First-principles data

HSE06 on r2SCAN geometries run on indium zinc oxide (amorphous, 5 In per 1 Zn), O atom (bonded to 4 In; 3.99 Å from the defect) at an O vacancy (charge 0; the missing O was bonded to 4 In; nearest metals In at 2.0 Å, In at 2.1 Å, In at 2.3 Å, In at 2.4 Å and In at 3.5 Å) (remark: such values missed their lab check; a learned potential made the glass; it may ionize in a larger cell) finished: ¹⁷O quadrupolar coupling constant C_Q = -0.98 MHz
LAK on r2SCAN geometries run on a-InGaZnO4, O atom (bonded to 1 In and 3 Zn; 2.70 Å from the defect) at an O vacancy holding one H (charge -1; as H on metal; the missing O was bonded to 2 Ga and 1 Zn; nearest metals Ga at 1.9 Å, Zn at 2.1 Å, Ga at 2.7 Å, Ga at 3.1 Å and Zn at 3.4 Å) (remark: such values missed their lab check; a learned potential made the glass; it may ionize in a larger cell; metals trap two of the electrons, and in HSE06 such forms are almost never as stable as charge +1) finished: ¹⁷O quadrupolar coupling constant C_Q = -2.41 MHz
LAK on r2SCAN geometries run on a-InGaZnO (In:Ga:Zn = 3:1:2), O atom (bonded to 3 In and 1 Zn; 3.00 Å from the defect) at an O vacancy holding one H (charge +1; as H on metal; the missing O was bonded to 3 In; nearest metals In at 2.0 Å, In at 2.0 Å, In at 2.2 Å, Ga at 3.5 Å and Zn at 3.7 Å) (remark: such values missed their lab check; a learned potential made the glass; the sign means little, as η is near 1) finished: ¹⁷O quadrupolar coupling constant C_Q = -1.61 MHz
r2SCAN with semicore states run on amorphous In-Zn oxide (In:Zn = 1:1), O atom (bonded to 2 In and 2 Zn at 2.03 to 2.34 Å), defect-free, quenched sample 2 (remark: such values missed their lab check; a learned potential made the glass) finished: ¹⁷O quadrupolar coupling constant C_Q = 4.21 MHz
HSE06 on r2SCAN geometries run on a-InGaZnO (In:Ga:Zn = 1:1:2), O atom (bonded to 2 In and 1 Zn; 3.71 Å from the defect) at interstitial H (charge -1; as H on metal; nearest metals Ga at 1.6 Å, Zn at 2.1 Å, Ga at 2.6 Å, Zn at 2.7 Å and Ga at 3.1 Å) (remark: such values missed their lab check; a learned potential made the glass; usually not the lowest form at this charge) finished: ¹⁷O quadrupolar coupling constant C_Q = 5.26 MHz
HSE06 on r2SCAN geometries run on amorphous In-Ga oxide (In:Ga = 3:1), O atom (bonded to 3 In; 3.61 Å from the defect) at an O vacancy holding one H (charge +1; as H on metal; the missing O was bonded to 3 In and 1 Ga; nearest metals In at 2.1 Å, In at 2.4 Å, In at 2.5 Å, Ga at 3.2 Å and Ga at 3.4 Å) (remark: such values missed their lab check; a learned potential made the glass; includes a lasting rearrangement of the glass) finished: ¹⁷O quadrupolar coupling constant C_Q = 4.39 MHz
HSE06 on r2SCAN geometries run on a-InGaZnO (In:Ga:Zn = 1:2:1), O atom (bonded to 2 In and 1 Ga; 2.95 Å from the defect) at an O vacancy (charge +2; the missing O was bonded to 2 In and 1 Ga; nearest metals Ga at 2.0 Å, In at 2.0 Å, In at 2.9 Å, In at 3.4 Å and Ga at 3.5 Å) (remark: such values missed their lab check; a learned potential made the glass; includes a lasting rearrangement of the glass) finished: ¹⁷O quadrupolar coupling constant C_Q = 4.79 MHz
HSE06 on r2SCAN geometries run on gallium zinc oxide (amorphous, 1 Ga per 2 Zn), O atom (bonded to 2 Ga and 1 Zn; 3.06 Å from the defect) at an O vacancy (charge 0; the missing O was bonded to 2 Ga and 2 Zn; nearest metals Ga at 1.6 Å, Ga at 1.7 Å, Zn at 2.6 Å, Zn at 2.8 Å and Zn at 3.3 Å) (remark: such values missed their lab check; a learned potential made the glass; includes a lasting rearrangement of the glass) finished: ¹⁷O quadrupolar coupling constant C_Q = 5.58 MHz
r2SCAN run on a-InGaZnO (In:Ga:Zn = 4:2:3), O atom (bonded to 2 In and 2 Zn at 1.96 to 2.21 Å), defect-free, quenched sample 2 (remark: such values missed their lab check; a learned potential made the glass) finished: ¹⁷O quadrupolar coupling constant C_Q = -2.87 MHz, ηQ = 0.72
r2SCAN run on amorphous In-Ga-Zn oxide (In:Ga:Zn = 2:1:3), O atom (bonded to 2 In and 1 Ga at 1.82 to 2.15 Å), defect-free, quenched sample 1 (remark: such values missed their lab check; a learned potential made the glass) finished: ¹⁷O quadrupolar coupling constant C_Q = 5.55 MHz, ηQ = 0.47
r2SCAN with semicore states run on a-InGaZnO (In:Ga:Zn = 3:1:1), O atom (bonded to 2 In and 1 Ga at 1.78 to 2.12 Å), defect-free, quenched sample 4 (remark: such values missed their lab check; a learned potential made the glass) finished: ¹⁷O quadrupolar coupling constant C_Q = 5.41 MHz
r2SCAN run on a-InGaZnO (In:Ga:Zn = 1:3:6), O atom (bonded to 3 Zn; 2.94 Å from the defect) at interstitial H (charge -1; as H on metal; nearest metals Zn at 1.6 Å, Ga at 2.4 Å, Zn at 2.8 Å, Zn at 2.9 Å and Zn at 3.0 Å) (remark: such values missed their lab check; a learned potential made the glass; usually not the lowest form at this charge) finished: ¹⁷O quadrupolar coupling constant C_Q = 4.54 MHz, ηQ = 0.74
r2SCAN run on a-InGaZnO (In:Ga:Zn = 5:1:3), O atom (of a hydroxyl; neighbours In at 2.24 Å (which has 6 O), In at 2.31 Å (5 O), In at 2.33 Å (6 O); H at 0.982 Å; 0.98 Å from the defect) at interstitial H (charge -1; as a hydroxyl; nearest metals In at 2.4 Å, In at 2.6 Å, In at 2.6 Å, Ga at 2.7 Å and In at 3.0 Å) (remark: such values missed their lab check; a learned potential made the glass; the structure isn't a minimum in HSE06; it may ionize in a larger cell; metals trap two of the electrons, and in HSE06 such forms are almost never as stable as charge +1) finished: ¹⁷O quadrupolar coupling constant C_Q = -4.98 MHz, ηQ = 0.40
HSE06 on r2SCAN geometries run on gallium zinc oxide (amorphous, 2 Ga per 1 Zn), O atom (bonded to 3 Ga; 2.91 Å from the defect) at an O vacancy (charge 0; the missing O was bonded to 3 Ga; nearest metals Ga at 1.4 Å, Ga at 1.6 Å, Ga at 2.3 Å, Ga at 3.4 Å and Zn at 3.4 Å) (remark: such values missed their lab check; a learned potential made the glass) finished: ¹⁷O quadrupolar coupling constant C_Q = 5.49 MHz
HSE06 on r2SCAN geometries run on amorphous In-Ga-Zn oxide (In:Ga:Zn = 10:1:1), O atom (bonded to 3 In; 2.73 Å from the defect) at interstitial H (charge -1; as H on metal; nearest metals In at 1.9 Å, In at 2.0 Å, Ga at 2.8 Å, Ga at 3.0 Å and In at 3.1 Å) (remark: such values missed their lab check; a learned potential made the glass; usually not the lowest form at this charge) finished: ¹⁷O quadrupolar coupling constant C_Q = 5.19 MHz
r2SCAN run on indium gallium oxide (amorphous, 1 In per 2 Ga), O atom (bonded to 3 In and 1 Ga at 1.94 to 2.36 Å), defect-free, quenched sample 1 (remark: such values missed their lab check; a learned potential made the glass; the sign means little, as η is near 1) finished: ¹⁷O quadrupolar coupling constant C_Q = -2.81 MHz, ηQ = 0.98
LAK on r2SCAN geometries run on a-In2O3, O atom (bonded to 4 In at 2.08 to 2.39 Å), defect-free, quenched sample 1 (remark: such values missed their lab check; a learned potential made the glass) finished: ¹⁷O quadrupolar coupling constant C_Q = 1.92 MHz
r2SCAN run on amorphous In-Ga-Zn oxide (In:Ga:Zn = 5:1:6), O atom (bonded to 2 In and 2 Zn; 3.37 Å from the defect) at interstitial H (charge -1; as a hydroxyl; nearest metals Zn at 2.3 Å, Zn at 2.4 Å, In at 2.7 Å, In at 2.7 Å and In at 3.1 Å) (remark: such values missed their lab check; a learned potential made the glass; metals trap two of the electrons, and in HSE06 such forms are almost never as stable as charge +1; includes a lasting rearrangement of the glass) finished: ¹⁷O quadrupolar coupling constant C_Q = -1.54 MHz, ηQ = 0.55
r2SCAN run on a-InGaZnO (In:Ga:Zn = 2:2:1), O atom (bonded to 3 Ga at 1.89 to 1.94 Å), defect-free, quenched sample 4 (remark: such values missed their lab check; a learned potential made the glass) finished: ¹⁷O quadrupolar coupling constant C_Q = 5.48 MHz, ηQ = 0.19
LAK on r2SCAN geometries run on indium gallium oxide (amorphous, 1 In per 1 Ga), O atom (bonded to 2 In and 1 Ga; 3.46 Å from the defect) at interstitial H (charge -1; as a hydroxyl; nearest metals Ga at 2.4 Å, In at 2.6 Å, Ga at 2.9 Å, Ga at 3.0 Å and Ga at 3.1 Å) (remark: such values missed their lab check; a learned potential made the glass; metals trap two of the electrons, and in HSE06 such forms are almost never as stable as charge +1; includes a lasting rearrangement of the glass) finished: ¹⁷O quadrupolar coupling constant C_Q = 2.46 MHz
HSE06 on r2SCAN geometries run on indium zinc oxide (amorphous, 1 In per 3 Zn), O atom (bonded to 2 In and 1 Zn; 2.68 Å from the defect) at interstitial H (charge +1; as a hydroxyl; nearest metals Zn at 2.4 Å, Zn at 2.5 Å, Zn at 2.6 Å, In at 2.7 Å and Zn at 2.8 Å) (remark: such values missed their lab check; a learned potential made the glass; includes a lasting rearrangement of the glass) finished: ¹⁷O quadrupolar coupling constant C_Q = -4.08 MHz
HSE06 on r2SCAN geometries run on a-InGaZnO (In:Ga:Zn = 2:1:2), O atom (bonded to 2 Ga and 1 Zn at 1.82 to 1.99 Å), defect-free, quenched sample 1 (remark: such values missed their lab check; a learned potential made the glass) finished: ¹⁷O quadrupolar coupling constant C_Q = 4.62 MHz
r2SCAN run on a-InGaZnO (In:Ga:Zn = 2:1:1), O atom (bonded to 2 In and 2 Zn; 3.97 Å from the defect) at an O vacancy (charge 0; the missing O was bonded to 1 Ga and 2 Zn; nearest metals Ga at 1.6 Å, Zn at 1.6 Å, Zn at 2.8 Å, Zn at 3.0 Å and Zn at 3.3 Å) (remark: such values missed their lab check; a learned potential made the glass) finished: ¹⁷O quadrupolar coupling constant C_Q = 1.72 MHz, ηQ = 0.31
HSE06 on r2SCAN geometries run on a-InGaZnO (In:Ga:Zn = 4:1:1), O atom (bonded to 3 In; 2.76 Å from the defect) at an O vacancy holding two H (charge +2; as one H on metal and a hydroxyl; the missing O was bonded to 4 In; nearest metals In at 2.1 Å, In at 2.2 Å, In at 2.3 Å, In at 2.7 Å and In at 3.6 Å) (remark: such values missed their lab check; a learned potential made the glass; includes a lasting rearrangement of the glass) finished: ¹⁷O quadrupolar coupling constant C_Q = 4.80 MHz
r2SCAN run on amorphous Ga2O3, O atom (bonded to 3 Ga at 1.87 to 1.93 Å) (the higher in coupling of 2 such), defect-free, quenched sample 4 (remark: such values missed their lab check; a learned potential made the glass) finished: ¹⁷O quadrupolar coupling constant C_Q = 4.67 MHz, ηQ = 0.55
HSE06 on r2SCAN geometries run on indium zinc oxide (amorphous, 2 In per 1 Zn), O atom (bonded to 3 In and 1 Zn; 3.64 Å from the defect) at interstitial H (charge -1; as a hydroxyl; nearest metals Zn at 2.6 Å, In at 2.7 Å, In at 2.8 Å, Zn at 2.9 Å and In at 3.1 Å) (remark: such values missed their lab check; a learned potential made the glass; it may ionize in a larger cell; metals trap two of the electrons, and in HSE06 such forms are almost never as stable as charge +1; the sign means little, as η is near 1) finished: ¹⁷O quadrupolar coupling constant C_Q = -2.35 MHz
r2SCAN run on a-InGaZnO (In:Ga:Zn = 2:3:1), O atom (bonded to 1 In and 2 Ga; to 1 In and 3 Ga without the defect; 3.30 Å from the defect) at interstitial H (charge -1; as a hydroxyl; nearest metals Zn at 2.5 Å, Ga at 2.5 Å, Ga at 2.6 Å, Ga at 2.8 Å and Ga at 3.2 Å) (remark: such values missed their lab check; a learned potential made the glass; metals trap two of the electrons, and in HSE06 such forms are almost never as stable as charge +1) finished: ¹⁷O quadrupolar coupling constant C_Q = 5.13 MHz, ηQ = 0.20